Calculated properties

AlOs [No. 221], lithium diffusion via vacancies, substituting for Os, as a complex with a vacant Os site | PBEsol on r2SCAN geometries (remark: not checked against measurements) | solute–vacancy binding enthalpy at 0 K (positive when the pair is bound): 0.27 eV
one extra Ag atom in porous carbon-doped silicon oxide (SiCOH) with two methyl groups for each three Si, q = +2, EF = Eg/2 above the VBM, average of the lowest-energy sites of all cells | r²SCAN (remark: not checked against measurements; the glass is a bond-switching model) | insertion energy relative to bulk Ag: 6.08 eV | solution energy with a gas-phase Ag atom as reference: 3.21 eV
Al₅Y₃O₁₂ garnet, Kᵢ | r²SCAN | net atomic charge of K from Bader analysis, defect charge state +1: 0.71 e
a free-standing (-111) film of 6 cation layers cut from monoclinic (P21/c) ZrO2, bare, doped with 1 Ba for Zr and 1 O vacancy per 44 Å² cell, dopants in the middle layers | r2SCAN on r2SCAN+rVV10 geometries (remark: not checked against measurements) | dopant solution energy per Ba atom, rock-salt BaO consumed and monoclinic ZrO₂ released: 1.803 eV per Ba | abs. change in face-to-face E_vac offset (doped vs. undoped): 0.25 eV
Si dangling bond (back-bonded to two Ge and one Si) near the HfO₂/SiO₂/Si₀.₇₅Ge₀.₂₅(001) interface with Si₀.₇₅Ge₀.₂₅ strained to Si, 0.6 Å into the Si0.75Ge0.25 from interface 4, the lower (001) face of Si0.75Ge0.25 against SiO2, total charge 0, reaction: Si• + H2 → Si-H + H | HSE06 (remark: one path at one site in one model; an end point may not be fully relaxed; this method missed its lab check) | E(separated products) − E(separated reactants): 1.21 eV
amorphous Si3N4 with 4.3 NH2 and 4.3 NH per nm², etch step (*N)SiF3 + HF(g) → *NH + SiF4(g) (HF breaking the last Si-N back bond; once the site has reacted with 2 HF), at the Si that starts bonded to F at 1.57, F at 1.58, F at 1.59 and N at 1.68 Å, whose 1.68 Å bond breaks, 1.16 nm² cell | RPBE//r2SCAN+rVV10 (remark: r2SCAN+rVV10 missed its lab check on barriers; a higher saddle may lie on the way; its edge-sharing tetrahedra may be unusually reactive; one patch of a glass that a learned potential made; one site of one small amorphous model; the reference surface relaxed to a lower form; the surface is metastable, as it has a lower form) | forward barrier from the adsorbed state: 1.89 eV | transition-state energy relative to the separated reactants: 1.43 eV | energy barrier for the back reaction from the adsorbed product complex: 2.54 eV
amorphous 5:1:3 indium-gallium-zinc oxide, O atom (bonded to 3 In and 1 Ga; 3.00 Å from the defect) at an O vacancy holding two H (charge 0; as two H on metals; the missing O was bonded to 2 In and 2 Zn; nearest metals In at 2.1 Å, Zn at 2.3 Å, In at 2.4 Å, Zn at 2.6 Å and Zn at 3.7 Å) | r²SCAN (remark: such values missed their lab check; a learned potential made the glass; the sign means little, as η is near 1) | ¹⁷O NMR quadrupolar coupling parameter C_Q: -2.15 MHz | electric field gradient asymmetry parameter: 0.93
Hf on B's site in free-standing monolayer h-BN | HSE06 (remark: such values missed their lab check) | (+/0) CTL above the VBM: 1.92 eV | ε(+1/0) − E_vac: -4.65 eV
bare Ir(111), ordered monolayer of the thiol C11H24S (R-SH → RS* + ½ H2, R = undecyl) | BEEF-vdW on rev-vdW-DF2 geometries (remark: not checked against measurements; a thicker slab probably binds a little more strongly; a small difference, which magnifies errors) | reaction energy ΔEr per molecule inserted into the monolayer (from 3.93 to 4.49 molecules/nm², negative if downhill): -1.7 eV | reaction energy ΔEr per molecule inserted into the monolayer (from 4.49 to 5.24 molecules/nm², negative if downhill): -2.3 eV
amorphous indium gallium oxide with an atomic In:Ga ratio of 3:1, O atom (bonded to 3 In; 2.54 Å from the defect) at an O vacancy holding two H (charge +2; as one H on metal and a hydroxyl; the missing O was bonded to 3 In and 1 Ga; nearest metals Ga at 2.0 Å, In at 2.1 Å, In at 2.2 Å, In at 2.4 Å and In at 3.6 Å) | r²SCAN (remark: not checked against measurements; a learned potential made the glass; without the cell's charged background, about 0.2 eV higher per unit of positive charge; with the core hole its sign may differ) | initial-state O 1s core-level shift (CLS) from the mean O binding energy in the defect-free film: -0.06 eV | O 1s binding energy shift in the initial-state approximation, relative to the same atom without the defect: 0.40 eV
α-Al₂O₃, Ruᵢ, +1 charge state, S = 1/2, near-Ci symmetry | PBEsol on HSE06 geometries | total net spin on aluminum atoms: 0.01 electrons | total net spin on oxygen atoms: 0.27 electrons | total net spin on ruthenium atoms: 0.72 electrons
gaseous CoCl2(OMe2), name: dichloro(dimethyl ether)cobalt | CCSD(T)//ωB97X-D3(BJ) (remark: not checked against measurements) | vertical IP: 9.61 eV | AIE: 8.99 eV | electron affinity at the fixed neutral geometry: 1.35 eV | adiabatic electron affinity (optimised anion fragmented but still loosely held together): 1.74 eV | E(neutral) − E(anion) at the optimised anion geometry (weakly bound fragments): 2.86 eV
hydroxylated α-cristobalite SiO₂(101) (single silanols, 4.9 OH/nm²), surface O atom (bonded to H and Si, and to Hf of the adsorbate; level with the adsorbate-free surface's top heavy atom) beside the adsorbed product of the step O-Hf(NEt2)3* + H2S → O-Hf(NEt2)2(SH)* + HNEt2 (earlier: Hf(NEt2)4 binds at O-H and loses NEt2 as HNEt2), adsorbed at a surface density of 0.61 × 10¹⁴ per cm² | r2SCAN on r2SCAN+rVV10 geometries (remark: the product may have lower forms) | Q_Bader of O (ground state): -1.49 e | final-state partial charge on O from Bader analysis, including the charge of the core hole: -0.94 e
amorphous In-Zn oxide (In:Zn = 1:2), In atom (bonded to 6 O at 2.10 to 2.28 Å), defect-free, quenched sample 5 | LAK on r2SCAN geometries (remark: such values missed their lab check, which had only other elements; a learned potential made the glass; the sign means little, as η is near 1) | nuclear quadrupole interaction constant C_Q(¹¹⁵In): 110 MHz
aqueous cleavage of the Si-N bond of Si(OPO(OH)2)(OH)2-NHSiH3 (a cluster model of nitride in phosphoric acid) by H2PO4⁻, with 3 extra explicit water molecules and 1 M etchant, via an associative route | ωB97M-V/C-PCM//B3LYP-D4 (remark: this method missed its lab check; ωB97M-V's Si-N barriers are far below those from measured etch rates) | largest free energy barrier at 25 °C measured from the reactants or any preceding minimum: 39.6 kJ mol⁻¹ | log10 k (Eyring, per bond, k in s⁻¹, 25 °C, 1 M etchant): 5.9
the aqueous cleavage of the Nb-O bond of NbO(OH)2-ONbO(OH)2 (a cluster model of Nb2O5) by acid hydrolysis with H3O⁺, 3 further explicit waters, etchant at 1 mol/L, hydrolysis | ωB97M-V/C-PCM//B3LYP-D4 (remark: this method missed its lab check; the metal has fewer neighbors than in many solids, so may react far more easily than its film; the metal may hold too few waters; ωB97M-V's barriers on metals are below measured ones; forms with a further bridge, which can be much lower, were left out) | largest free energy barrier at 25 °C measured from the reactants or any preceding minimum: 32.3 kJ mol⁻¹ | log10 k (Eyring, per bond, k in s⁻¹, 25 °C, 1 M etchant): 7.1
vacant O site near the junction of HfSiO₄ with the (001) surface of Si, 1.2 Å on the HfSiO₄ side of interface 2, the lower Si(001)/HfSiO₄ interface, site bonded to 1 Hf, 1 Si | HSE06 (remark: one site in one model; one charge is only metastable; this method missed its lab check) | (+1/0) charge transition level above the Si VBM: -0.31 eV | E_CBM(Si) − ε(+1/0): 1.44 eV | thermodynamic charge-state transition energy (+1/0) measured from the valence band top of amorphous HfSiO₄: 2.99 eV | conduction band minimum of amorphous HfSiO₄ minus the (+1/0) charge transition level: 2.91 eV
sinoite (Si₂N₂O), Co_Si, charge -2, spin 3/2, about C1 symmetry, nucleus: Si with 1 O at 1.64 Å and 3 N at 1.64 to 1.74 Å, 2.98 Å from the atom with the most spin | DD-PBE0 on HSE06 geometries | Voronoi spin population of the atom: 0.006 electrons
cubic In₂O₃, W_In-C_O, charge state +1, at the In site coordinated by 6 O at 2.13–2.23 Å | r²SCAN | Bader charge of one O atom 3.3 Å from the defect center: -1.29 e | Bader charge of one O atom 3.5 Å from the defect center: -1.27 e | Bader charge of one O atom 3.6 Å from the defect center: -1.28 e | mean Bader charge on 3 O atoms at 3.7 Å from the defect centre: -1.28 e | Bader charge of one In atom 3.7 Å from the defect center: 1.93 e | Bader charge of one O atom 3.8 Å from the defect center: -1.28 e
amorphous indium gallium oxide with an atomic In:Ga ratio of 2:1, Ga atom (with a share of the trapped electrons; neighbours O at 1.88, 1.90 and 1.94 Å; nearest metal Ga at 2.55 Å; 1.68 Å from the defect) at an O vacancy (charge 0; the missing O was bonded to 2 In and 2 Ga; nearest metals Ga at 1.6 Å, Ga at 1.7 Å, In at 2.6 Å, In at 2.8 Å and Ga at 3.4 Å) | r²SCAN (remark: not checked against measurements; a learned potential made the glass; includes a lasting rearrangement of the glass; with the core hole its sign may differ) | initial-state Ga 1s core-level shift (CLS) from the mean Ga binding energy in the defect-free film: 0.45 eV | Ga 1s binding energy shift in the initial-state approximation, relative to the same atom without the defect: -0.04 eV
ZrHfO₄ [No. 7], Sr_Hf-N_O, polar orthorhombic phase, alternating Hf/Zr (001) layers, charge state +1, O site coordinated by 2 Hf (2.04–2.13 Å) and 1 Zr (2.17 Å) | r²SCAN | Bader charge of one Hf atom 3.8 Å from the defect center: 2.65 e | Bader charge of one O atom 4.3 Å from the defect center: -1.34 e | Bader charge of one O atom 4.9 Å from the defect center: -1.31 e
a single Zr adatom at a close-packed step of Mo(110) | transition-state theory on RPBE with r2SCAN+rVV10's prefactor (remark: the same calculation in r2SCAN+rVV10 missed its lab check on barriers) | Γ_hop per path for step descent at 25 °C: 9.6e-11 s⁻¹ | Γ_hop per path for step descent at 100 °C: 3.2e-06 s⁻¹ | Γ_hop per path for step descent at 250 °C: 0.45 s⁻¹ | Γ_hop per path for step descent at 400 °C: 320 s⁻¹
Pt [No. 225], freestanding 1.13-nm-thick (111)-oriented thin film, 5-atomic-layer slab, ordered Cl adsorption on the top side at a coverage of 7.5 × 10¹⁴ atoms/cm², conduction along [101̄] at 300 K | RPBE on rescaled PBEsol geometries (remark: not checked against measurements; the adsorbed atoms are so close that they probably repel and overlap) | ballistic conductance per unit width: 20.4 G₀/nm | ballistic conductance per unit cross-sectional area: 1.37 ×10¹⁵ S/m² | ratio of ballistic conductance per cross-sectional area to that of the bulk: 0.682 | fraction of bulk conductivity at the same constant scattering time: 0.404 | ballistic conductance relative to the clean film along the same crystal direction: 0.748
amorphous In-Zn oxide (In:Zn = 1:3), O atom (bonded to 1 In and 3 Zn; 3.37 Å from the defect) at an O vacancy holding one H (charge +1; as H on metal; the missing O was bonded to 1 In and 3 Zn; nearest metals Zn at 1.8 Å, In at 2.1 Å, Zn at 2.5 Å, Zn at 2.6 Å and Zn at 2.9 Å) | r²SCAN (remark: not checked against measurements; a learned potential made the glass; without the cell's charged background, about 0.2 eV higher per unit of positive charge; with the core hole its sign may differ) | initial-state O 1s core-level shift (CLS) from the mean O binding energy in the defect-free film: 0.36 eV | O 1s binding energy shift in the initial-state approximation, relative to the same atom without the defect: 0.06 eV
AlN(0001) with 0.75 F per top-layer Al atom, surface Al atom (bonded to 3 N and F; 1.8 Å below the adsorbate-free surface's top heavy atom; one of 2 alike) beside intact adsorbed H2S, adsorbed at a surface density of 1.00 × 10¹⁴ per cm² | HSE06 ΔSCF on r2SCAN+rVV10 geometries (remark: its lab check passed, but had no case like this; the slab has an unscreened polarization field; the slab's own field lowers the top's lines by roughly 0.55 eV against the substrate's; a bond of the surface opens) | EB(Al 2p3/2) − EB(substrate Al 2p3/2): 0.93 eV
the aqueous cleavage of the Ge-Si bond of Ge(OH)2-Si on an edge of a ten-atom cage cut from silicon and capped with H, as on a (100) face, with Si elsewhere (a cluster model of SiGe) by HF, 3 further explicit waters, etchant at 1 mol/L, associative path | LC-ωPBE-D3(BJ)/SMD//B3LYP-D4 (remark: this method missed its lab check; ωB97M-V's barriers for Ge and SiGe are far above those from measured etch rates) | largest free energy barrier at 25 °C measured from the reactants or any preceding minimum: 149.4 kJ mol⁻¹ | log10 k (Eyring, per bond, k in s⁻¹, 25 °C, 1 M etchant): -13.4
InP [No. 216], constant hydrostatic P = 4 GPa, tension ∥ [100], other σij relaxed, σ and ε referenced to the state under P alone | RPBE (remark: past the first instability in r2SCAN) | tensile Cauchy stress σ at a strain of 25%: 17.0 GPa
an N vacancy near the interface of pseudomorphic Al0.5Ga0.5N on GaN(0001), 1.5 Å into the Al0.5Ga0.5N from interface 2, the N face, (000-1), of GaN against Al0.5Ga0.5N, at a site bonded to 2 Al + 2 Ga | HSE06 (remark: one site in one model; this method missed its lab check) | effective electron correlation energy, U_eff, of the defect in charge state +2: -0.10 eV | effective electron correlation energy, U_eff, of the defect in charge state +1: 2.81 eV | effective electron correlation energy, U_eff, of the defect in charge state 0: 0.24 eV
hydroxylated (1̄11) surface of monoclinic HfO₂ with 2.3 terminal OH/nm² and 2.3 bridging OH/nm², band of the Hf-F stretch of F bonded to Hf and W (mixed with the antisymmetric W-F stretch of F bonded to Hf and W; skeletal bend at W bonded to five F and two O; the lower in wavenumber of 2 such; one mode per cell) at the reacting site after the step O-H* + WF6 → O-WF5* + HF, 1.3 nm² surface cell | rev-vdW-DF2 (remark: other bonds also changed, which the equation doesn't show; the product may have lower forms) | mean internuclear distance r of the bonds taking part in the stretch: 2.134 Å
ZrCpCl2 adsorbed on Al-terminated D023-ZrAl3(110) | rev-vdW-DF2 (remark: this method missed its lab check) | formation energy taking Zr(s), CH₄(g), HCl(g) and H₂(g) as the reference states: 0.08 eV
the gas-phase protolysis Pt(acac)2 + (CH3)2NNH2 → Pt(CH3N(CH3)NH)(acac) + Hacac, Hacac: acetylacetone (enol), acac: acetylacetonate | transition-state theory with Eckart tunneling on PBE0-D3(BJ)//ωB97X-D3(BJ) (remark: the same calculation in ωB97M-V missed its lab check on rates; part of the path wasn't followed, so the barrier may be higher) | log10(k∞/cm³ molecule⁻¹ s⁻¹) at 100 °C: -27.4 | log10(k∞/cm³ molecule⁻¹ s⁻¹) at 200 °C: -24.8 | log10(k∞/cm³ molecule⁻¹ s⁻¹) at 300 °C: -23.1 | log10(k∞/cm³ molecule⁻¹ s⁻¹) at 400 °C: -21.9
H interstitial near the amorphous Al₂O₃/amorphous SiO₂ interface, 4.3 Å from interface 2 in a-SiO₂, bonded to 1 O for q = +1 and to 1 Si for q = -1 | HISS (remark: one site in one model; shallow levels aren't counted; its depth differs with its charge) | stable charge state at the VBM of amorphous Al₂O₃: 1 e | thermodynamically stable charge state for EF at the a-Al₂O₃ CBM: -1 e